[DFT-r2SCAN] BaSrBeAs2 (space group Cm, No. 8): mean separation ⟨d⟩ between strontium and its 8 closest neighbors = 3.258 Å, mean separation ⟨d⟩ between barium and its 8 closest neighbors = 3.352 Å